{"formula": "trigonal LaAu2InO4", "sg": "P-3m1", "xc": "SevenNet-0 (machine-learned potential)", "elastic constant C44 [GPa]": 4.98, "Poisson's ratio (Hill average)": 0.421}
{"formula": "trigonal BaMg5P4", "sg": "P-3m1", "xc": "SG4", "formation energy [eV per atom]": -0.75}
{"formula": "monoclinic Sn2PbGeSe2Te2", "sg": "Pm", "xc": "LDA", "remark": "doubtful: it includes the strain energy of another functional's geometry", "energy of mixing from SnGeSeTe and SnPbSeTe in the P21/m structure [meV/atom]": 20.68}
{"formula": "CaZnAs", "sg": "C2/m", "xc": "HSE06", "volume [Å³ per atom]": 23.0}
{"formula": "tetragonal Ga2SbSe4", "sg": "I4/m", "xc": "r2SCAN", "density [g/cm³]": 5.095, "mean distance to the nearest neighbour [Å]": 2.497, "lattice constant a [Å]": 7.692, "lattice constant c [Å]": 6.358, "mean distance from the Se site to its 2 nearest neighbours [Å]": 2.430}
{"formula": "cubic Ta2CrRu", "sg": "Fm-3m", "case": "lattice parameters set to Ta2WRu values", "xc": "PBEsol", "net magnetic moment [μB per atom]": 0.00}
{"formula": "rhombohedral LaAuO2", "sg": "R-3m", "case": "under biaxial strain of +1.5% in the (0001) plane, other dimensions fixed", "xc": "MACE-MPA-0 (machine-learned potential)", "remark": "without LO-TO splitting", "highest zone-center phonon frequency [cm⁻¹]": 576}
{"formula": "hexagonal MgYCu2", "sg": "P63/mmc", "xc": "PET-OMAD-S (machine-learned potential)", "bulk modulus [GPa]": 74}
{"formula": "rhombohedral NaMg4As3", "sg": "R-3m", "xc": "r2SCAN", "formation energy [eV per atom]": -0.78}
{"formula": "rhombohedral Cs2ScInBr6", "sg": "R-3", "xc": "PBEsol", "calculated band gap [eV]": 2.18}
{"formula": "orthorhombic TaNbAsP", "sg": "Pmm2", "case": "-3% isotropic strain within the (001) plane", "xc": "SevenNet-l3i5 (machine-learned potential)", "remark": "without LO-TO splitting", "highest zone-center phonon frequency [cm⁻¹]": 355}
{"formula": "HfZr2MoN4", "sg": "I4/mmm", "xc": "HSE06", "calculated band gap [eV]": 0.00}
{"formula": "YMoN3", "sg": "Ama2", "case": "-0.75% biaxial strain in the (010) plane", "xc": "PBEsol", "lowest optical phonon at the zone centre (negative if imaginary) [cm⁻¹]": 80.97, "mean electronic relative permittivity": 8.549, "long-wavelength refractive index (mean over directions)": 2.924}
{"formula": "trigonal Hf3PtS3Se5", "sg": "P3m1", "xc": "r²SCAN+rVV10", "volume [Å³ per atom]": 23.2}
{"formula": "TaRhPt", "sg": "Imm2", "xc": "HSE06", "remark": "doubtful: it relaxed to a cell whose proportions differ from the given one's by over 8%", "lowest optical phonon at the zone centre (negative if imaginary) [cm⁻¹]": 112.4}
{"formula": "L12 NbRu3", "sg": "Pm-3m", "case": "uniaxially strained by +2% along [001]", "xc": "SCAN+rVV10", "volume [Å³ per atom]": 14.4}